Calculations on Mg5S2Te3 (space group I-4m2) (+5.4% shear strain between [110] and [001]) with r2SCAN yield a static k value of 7.3.
Calculations on ZrSi2O6 (space group C2/m) with r2SCAN yield a static k value of 25.1.
Calculations on Ba2GaVO6 (space group Fm-3m) with PBEsol (remark: doubtful: two programs disagree under PBEsol) yield a static k value of 79.3.
With PBEsol, we obtain for SrAs2O6 (space group C2/m) (lattice fixed to that of SrV2O6) a static k value of 15.3.
Calculations on Zr2SiGeO8 (space group I-4m2) (+2% biaxial strain parallel to (110)) with PBEsol yield a static k value of 15.4.
With PBEsol, we obtain for YGaCO (space group R-3m) (-4.5% axial strain in the [1-100] direction) a static k value of 20.2.
With r2SCAN+D3(BJ)-ATM, we obtain for YAgTeSe (space group Cmm2) (remark: doubtful) a static k value of 18.0.
Calculations on Mg4TeSe3 (space group P-43m) with PBEsol yield a static k value of 7.5.
With LDA, we obtain for Li2CdI4 (space group P-42m) (+1.2% biaxial strain parallel to (001)) a static k value of 5.9.
Calculations on CsAuTe3 (space group C2/c) with r2SCAN (remark: doubtful) yield a static k value of 10.9.
Calculations on Rb2SiF2Cl4 (space group C2/m) with PBEsol yield a static k value of 6.0.
Calculations on Cs2Na2HgSb2 (space group R-3m) with r2SCAN+D3(BJ) (remark: doubtful) yield a static k value of 8.4.
With r2SCAN+D3(BJ), we obtain for LiLa2NbO6 (space group P21/c) a static k value of 31.8.
Calculations on Cs2Al2N2S (space group C2/m) with PBEsol yield a static k value of 12.2.
Calculations on Zn2SnSiN4 (space group I-4) (+2% biaxial strain in the (001) plane) with PBEsol yield a static k value of 11.7.
Calculations on Be3ZnSe4 (space group P-43m) with PBEsol yield a static k value of 8.5.
Calculations on FrScS2 (space group P63/mmc) (lattice fixed to that of FrScSe2) with r2SCAN yield a static k value of 21.9.
With PBEsol, we obtain for scheelite-type ScVO4 (space group I41/a) a static k value of 22.8.
With PBEsol, we obtain for HfO2 (space group P42/nmc) (-1.2% biaxial strain parallel to (100)) (remark: doubtful: two programs disagree under PBEsol) a static k value of 88.0. Experiment gives unstrained HfO2 (phase not stated) a static permittivity of 24.
Calculations on KSbTe2 (space group C2/c) with PBEsol (remark: doubtful) yield a static k value of 20.5.
With r2SCAN, we obtain for ScTaO4 (space group I41md) a static k value of 38.9.
With r2SCAN, we obtain for ordered Mg0.8Zn0.2Se (space group R3m) a static k value of 7.3.
Calculations on lithiowodginite (LiTa3O8) with PBEsol yield a static k value of 28.0.
Calculations on LaZrNbO6 (space group P312) with PBEsol yield a static k value of 30.5.
Calculations on HfZr2PbO8 (space group I-42m) with r2SCAN yield a static k value of 72.9.
Calculations on BaCaTi2O6 (space group R3) with r2SCAN yield a static k value of 17.1.
Calculations on rock-salt AgBr (space group Fm-3m) with r2SCAN yield a static k value of 12.4. Experimentally, it has a static permittivity of 12.4 (bromirite).
With r2SCAN, we obtain for Ca4As2HI (space group R-3m) a static k value of 38.0.
Calculations on wurtzite CdSe (space group P63mc) with r2SCAN (remark: doubtful) yield a static k value of 9.8. Measurements on it find a static permittivity of 9.7.
Calculations on ZrTiGe2O8 (space group Immm) with r2SCAN+D3(BJ)-ATM yield a static k value of 37.2.
With r2SCAN, we obtain for ordered Mg0.125Zn0.875O (space group P3m1) (+3% biaxial strain parallel to (0001)) a static k value of 9.2.
Calculations on CaAl2S4 (space group Cccm) with PBEsol yield a static k value of 10.2.